Computed values

Task: estimate the harmonic transition-state theory on RPBE//rev-vdW-DF2 result for BHOC(CH₃)(CHC(CH₃)(O))* → BOC(CH₃)(CHC(CH₃)(O))* + H* on Ru(0001).
Answer: log₁₀ of the forward rate constant kf (s⁻¹) at 200 °C 9.6, log₁₀ of the forward rate constant kf (s⁻¹) at 300 °C 10.2, log₁₀ of the forward rate constant kf (s⁻¹) at 400 °C 10.7 and log₁₀(k_−1/s⁻¹), reverse step, per site with θ = 1 for each reacting adsorbate, T = 300 °C 9.6

Task: estimate the harmonic transition-state theory on RPBE//rev-vdW-DF2 result for the reaction Ir(acac)3* + H* → Ir(acac)2* + Hacac* on Ir(211) (Hacac: acetylacetone (enol), acac: acetylacetonate) (remark: the path may rise further; only an estimate, as no saddle converged).
Answer: log10 of the forward rate constant in site⁻¹ s⁻¹ at 200 °C and unit coverages -12.1, log10 of the forward rate constant in site⁻¹ s⁻¹ at 300 °C and unit coverages -7.5, log10 of the forward rate constant in site⁻¹ s⁻¹ at 400 °C and unit coverages -4.3 and log₁₀(k_−1/s⁻¹), reverse step, per site with θ = 1 for each reacting adsorbate, T = 300 °C -23.6

Task: estimate the harmonic transition-state theory on RPBE//rev-vdW-DF2 result for the surface reaction SiH₄_ads + Cl_ads → SiH₃_ads + HCl_ads on Si-terminated tetragonal MoSi₂(112).
Answer: log10 of the forward rate constant in site⁻¹ s⁻¹ at 200 °C and unit coverages -5.3, log10 of the forward rate constant in site⁻¹ s⁻¹ at 300 °C and unit coverages -2.4, log10 of the forward rate constant in site⁻¹ s⁻¹ at 400 °C and unit coverages -0.3 and log₁₀(k_−1/s⁻¹), reverse step, per site with θ = 1 for each reacting adsorbate, T = 300 °C 3.3

Q: What does harmonic transition-state theory on r2SCAN+rVV10//rev-vdW-DF2 give for the reaction Al(CH3)3* + RhCl(CO)2* → Al(CH3)3Cl* + Rh(CO)2* on Rh(111) (remark: the same calculation in rev-vdW-DF2 missed its lab check on barriers; only an estimate, as no saddle converged; the slab's lower magnetic state isn't used)?
A: The log10 of the forward rate constant in site⁻¹ s⁻¹ at 200 °C and unit coverages is -0.2, the log10 of the forward rate constant in site⁻¹ s⁻¹ at 300 °C and unit coverages is 2.2 and the log10 of the forward rate constant in site⁻¹ s⁻¹ at 400 °C and unit coverages is 3.9.

Q: What does harmonic transition-state theory on RPBE//rev-vdW-DF2 give for the elementary step acac* → CH₃CCHC(CH₃)O* + O* on NiAl(110) terminated by both Al and Ni (acac: acetylacetonate)?
A: The log₁₀ of the forward rate constant kf (s⁻¹) at 200 °C is -1.3, the log₁₀ of the forward rate constant kf (s⁻¹) at 300 °C is 0.9, the log₁₀ of the forward rate constant kf (s⁻¹) at 400 °C is 2.5 and the log₁₀(k_−1/s⁻¹), reverse step, per site with θ = 1 for each reacting adsorbate, T = 300 °C is 8.8.

Task: estimate the harmonic transition-state theory on r2SCAN+rVV10//rev-vdW-DF2 result for CH₃CH(CH₃)NC(CH₃)(O)NCH(CH₃)CH₃(a) → CH₃CH(CH₃)NC(CH₃)O(a) + CH₃CH(CH₃)N(a) on the copper (111) surface (remark: the same calculation in rev-vdW-DF2 missed its lab check on barriers).
Answer: log₁₀ of the forward rate constant kf (s⁻¹) at 200 °C 10.8, log₁₀ of the forward rate constant kf (s⁻¹) at 300 °C 11.1, log₁₀ of the forward rate constant kf (s⁻¹) at 400 °C 11.4 and log₁₀(k_−1/s⁻¹), reverse step, per site with θ = 1 for each reacting adsorbate, T = 300 °C -8.4

Q: What does harmonic transition-state theory on RPBE//rev-vdW-DF2 give for surface decomposition of Cu(C₂H₅)* to Cu(C₂H₄)* + H* on the Al termination of θ-CuAl₂(001) (remark: the barrier may be too low, as DFT didn't follow the whole path)?
A: The log₁₀ of the forward rate constant kf (s⁻¹) at 200 °C is 3.2, the log₁₀ of the forward rate constant kf (s⁻¹) at 300 °C is 4.8, the log₁₀ of the forward rate constant kf (s⁻¹) at 400 °C is 5.9 and the log₁₀(k_−1/s⁻¹), reverse step, per site with θ = 1 for each reacting adsorbate, T = 300 °C is 7.2.

Task: estimate the harmonic transition-state theory on r2SCAN+rVV10//rev-vdW-DF2 result for the MoF₅ + Si → MoF₄ + SiF reaction with all species adsorbed on Mo(110) (remark: the same calculation in rev-vdW-DF2 missed its lab check on barriers).
Answer: log10 of the forward rate constant in site⁻¹ s⁻¹ at 200 °C and unit coverages 4.3, log10 of the forward rate constant in site⁻¹ s⁻¹ at 300 °C and unit coverages 5.9, log10 of the forward rate constant in site⁻¹ s⁻¹ at 400 °C and unit coverages 6.9 and log₁₀(k_−1/s⁻¹), reverse step, per site with θ = 1 for each reacting adsorbate, T = 300 °C -1.1

Q: What does harmonic transition-state theory on RPBE//rev-vdW-DF2 give for the reaction CHNC(CH3)NC* + O* → CNC(CH3)NC* + OH* on Co(0001)?
A: The log10 of the forward rate constant in site⁻¹ s⁻¹ at 200 °C and unit coverages is 4.6, the log10 of the forward rate constant in site⁻¹ s⁻¹ at 300 °C and unit coverages is 6.3, the log10 of the forward rate constant in site⁻¹ s⁻¹ at 400 °C and unit coverages is 7.5 and the log₁₀(k_−1/s⁻¹), reverse step, per site with θ = 1 for each reacting adsorbate, T = 300 °C is 1.2.

Q: What does harmonic transition-state theory on r2SCAN+rVV10//rev-vdW-DF2 give for CH₂NCH* → CH₂* + HCN* on the Ni/Si-terminated NiSi(010) surface (b < a < c) (remark: the same calculation in rev-vdW-DF2 missed its lab check on barriers)?
A: The log₁₀ of the forward rate constant kf (s⁻¹) at 200 °C is 0.4, the log₁₀ of the forward rate constant kf (s⁻¹) at 300 °C is 2.8, the log₁₀ of the forward rate constant kf (s⁻¹) at 400 °C is 4.4 and the log₁₀(k_−1/s⁻¹), reverse step, per site with θ = 1 for each reacting adsorbate, T = 300 °C is -1.7.

Q: What does harmonic transition-state theory on rev-vdW-DF2 give for the reaction CoH(PF3)* → CoH* + PF3* on Si-terminated CoSi2(111) (remark: this method missed its lab check on barriers; the barrier may be too low, as DFT didn't follow the whole path)?
A: The log₁₀ of the forward rate constant kf (s⁻¹) at 200 °C is -1.9, the log₁₀ of the forward rate constant kf (s⁻¹) at 300 °C is 0.9, the log₁₀ of the forward rate constant kf (s⁻¹) at 400 °C is 2.9 and the log₁₀(k_−1/s⁻¹), reverse step, per site with θ = 1 for each reacting adsorbate, T = 300 °C is 5.3.

Task: estimate the harmonic transition-state theory on optB88-vdW//rev-vdW-DF2 result for the dissociation of adsorbed CH₃N into adsorbed CH₃ and N on Hf/N-terminated HfN(100) (remark: the same calculation in rev-vdW-DF2 missed its lab check on barriers; the program warned about an electronic state).
Answer: log₁₀ of the forward rate constant kf (s⁻¹) at 200 °C -8.8, log₁₀ of the forward rate constant kf (s⁻¹) at 300 °C -5.2, log₁₀ of the forward rate constant kf (s⁻¹) at 400 °C -2.6 and log₁₀(k_−1/s⁻¹), reverse step, per site with θ = 1 for each reacting adsorbate, T = 300 °C -2.5

Task: estimate the harmonic transition-state theory on optB88-vdW//rev-vdW-DF2 result for CHNC dissociation into CH and CN on the Si-terminated (011) surface of IrSi (lattice axes b < a < c) (remark: the same calculation in rev-vdW-DF2 missed its lab check on barriers).
Answer: log₁₀ of the forward rate constant kf (s⁻¹) at 200 °C 1.9, log₁₀ of the forward rate constant kf (s⁻¹) at 300 °C 3.8, log₁₀ of the forward rate constant kf (s⁻¹) at 400 °C 5.2 and log₁₀(k_−1/s⁻¹), reverse step, per site with θ = 1 for each reacting adsorbate, T = 300 °C 6.9

Task: estimate the harmonic transition-state theory on r2SCAN+rVV10//rev-vdW-DF2 result for the TaCl(a) → Ta(a) + Cl(a) dissociation step on the Si-terminated TaSi₂(101̄2) facet (remark: the same calculation in rev-vdW-DF2 missed its lab check on barriers).
Answer: log₁₀ of the forward rate constant kf (s⁻¹) at 200 °C -6.4, log₁₀ of the forward rate constant kf (s⁻¹) at 300 °C -3.1, log₁₀ of the forward rate constant kf (s⁻¹) at 400 °C -0.9 and log₁₀(k_−1/s⁻¹), reverse step, per site with θ = 1 for each reacting adsorbate, T = 300 °C 9.0

Q: What does harmonic transition-state theory on optB88-vdW//rev-vdW-DF2 give for the decomposition of chemisorbed or physisorbed AlHI to surface-bound AlH and I on Al/Sc-terminated Al₃Sc(111) (remark: the same calculation in rev-vdW-DF2 missed its lab check on barriers)?
A: The log₁₀ of the forward rate constant kf (s⁻¹) at 200 °C is 12.0, the log₁₀ of the forward rate constant kf (s⁻¹) at 300 °C is 12.2, the log₁₀ of the forward rate constant kf (s⁻¹) at 400 °C is 12.3 and the log₁₀(k_−1/s⁻¹), reverse step, per site with θ = 1 for each reacting adsorbate, T = 300 °C is 10.7.

Q: What does harmonic transition-state theory on optB88-vdW//rev-vdW-DF2 give for the reaction SiF2I* → SiFI* + F* on Si-terminated C54-TiSi2(111) (remark: the same calculation in rev-vdW-DF2 missed its lab check on barriers)?
A: The log₁₀ of the forward rate constant kf (s⁻¹) at 200 °C is 7.2, the log₁₀ of the forward rate constant kf (s⁻¹) at 300 °C is 8.2, the log₁₀ of the forward rate constant kf (s⁻¹) at 400 °C is 8.8 and the log₁₀(k_−1/s⁻¹), reverse step, per site with θ = 1 for each reacting adsorbate, T = 300 °C is 11.2.

Task: estimate the harmonic transition-state theory on rev-vdW-DF2 result for the reaction SiCl2I2* → SiCl2I* + I* on Si-terminated MnP-type RhSi(011) (axes b < a < c) (remark: this method missed its lab check on barriers).
Answer: log₁₀ of the forward rate constant kf (s⁻¹) at 200 °C 11.2, log₁₀ of the forward rate constant kf (s⁻¹) at 300 °C 11.5, log₁₀ of the forward rate constant kf (s⁻¹) at 400 °C 11.6, log₁₀(k_−1/s⁻¹), reverse step, per site with θ = 1 for each reacting adsorbate, T = 300 °C -1.3 and log10 γ at 300 °C, γ = reaction probability per gas-surface collision 0.0

Q: What does harmonic transition-state theory on RPBE//rev-vdW-DF2 give for the reaction CH3CH* → CH3* + CH* on N-terminated ε-TaN(10-11)?
A: The log₁₀ of the forward rate constant kf (s⁻¹) at 200 °C is 7.3, the log₁₀ of the forward rate constant kf (s⁻¹) at 300 °C is 8.3, the log₁₀ of the forward rate constant kf (s⁻¹) at 400 °C is 9.1 and the log₁₀(k_−1/s⁻¹), reverse step, per site with θ = 1 for each reacting adsorbate, T = 300 °C is 0.5.

Q: What does harmonic transition-state theory on optB88-vdW//rev-vdW-DF2 give for the reaction SiI2* → SiI* + I* on Ni-terminated δ-Ni2Si(100) (axes b < a < c) (remark: the same calculation in rev-vdW-DF2 missed its lab check on barriers; a bond is so stretched that an adsorbate may be little more than its pieces; the saddle has no imaginary mode on a rigid slab)?
A: The log₁₀ of the forward rate constant kf (s⁻¹) at 200 °C is 11.8, the log₁₀ of the forward rate constant kf (s⁻¹) at 300 °C is 11.9, the log₁₀ of the forward rate constant kf (s⁻¹) at 400 °C is 11.9 and the log₁₀(k_−1/s⁻¹), reverse step, per site with θ = 1 for each reacting adsorbate, T = 300 °C is 9.2.

Q: What does harmonic transition-state theory on optB88-vdW//rev-vdW-DF2 give for the reaction cyclo[CH2CHCHCHCHCH]* → C6H6* + H* on N/Ti-terminated TiN(100) (remark: the same calculation in rev-vdW-DF2 missed its lab check on barriers)?
A: The log₁₀ of the forward rate constant kf (s⁻¹) at 200 °C is 7.5, the log₁₀ of the forward rate constant kf (s⁻¹) at 300 °C is 8.6, the log₁₀ of the forward rate constant kf (s⁻¹) at 400 °C is 9.4 and the log₁₀(k_−1/s⁻¹), reverse step, per site with θ = 1 for each reacting adsorbate, T = 300 °C is 7.7.

Q: What does harmonic transition-state theory on r2SCAN+rVV10//rev-vdW-DF2 give for CH₃C(C)CH(a) → CH₃CC(a) + CH(a) on the nickel (111) surface (remark: the same calculation in rev-vdW-DF2 missed its lab check on barriers)?
A: The log₁₀ of the forward rate constant kf (s⁻¹) at 200 °C is 3.4, the log₁₀ of the forward rate constant kf (s⁻¹) at 300 °C is 5.1, the log₁₀ of the forward rate constant kf (s⁻¹) at 400 °C is 6.3 and the log₁₀(k_−1/s⁻¹), reverse step, per site with θ = 1 for each reacting adsorbate, T = 300 °C is 4.5.

Task: estimate the harmonic transition-state theory on RPBE//rev-vdW-DF2 result for the elementary step CH₃CC* + * → CH₂CC* + H* on W(110).
Answer: log₁₀ of the forward rate constant kf (s⁻¹) at 200 °C 5.2, log₁₀ of the forward rate constant kf (s⁻¹) at 300 °C 6.6, log₁₀ of the forward rate constant kf (s⁻¹) at 400 °C 7.5 and log₁₀(k_−1/s⁻¹), reverse step, per site with θ = 1 for each reacting adsorbate, T = 300 °C 7.6

Task: estimate the harmonic transition-state theory on rev-vdW-DF2 result for cleavage of hydrogen from surface-bound COH, with CO and H both staying adsorbed, on NbSi₂(101̄2) terminated by silicon (remark: this method missed its lab check on barriers).
Answer: log₁₀ of the forward rate constant kf (s⁻¹) at 200 °C 9.9, log₁₀ of the forward rate constant kf (s⁻¹) at 300 °C 10.4, log₁₀ of the forward rate constant kf (s⁻¹) at 400 °C 10.7 and log₁₀(k_−1/s⁻¹), reverse step, per site with θ = 1 for each reacting adsorbate, T = 300 °C 0.6

Q: What does harmonic transition-state theory on r2SCAN+rVV10//rev-vdW-DF2 give for the surface reaction Al(CH₃)₂(ads) + TiBr₄(ads) → Al(CH₃)₂Br(ads) + TiBr₃(ads) on Al-terminated Al₃Ti(110) (remark: the same calculation in rev-vdW-DF2 missed its lab check on barriers; may include the slab's own magnetism; the program warned about an electronic state; further bonds break past the saddle)?
A: The log10 of the forward rate constant in site⁻¹ s⁻¹ at 200 °C and unit coverages is 8.8, the log10 of the forward rate constant in site⁻¹ s⁻¹ at 300 °C and unit coverages is 9.4 and the log10 of the forward rate constant in site⁻¹ s⁻¹ at 400 °C and unit coverages is 9.8.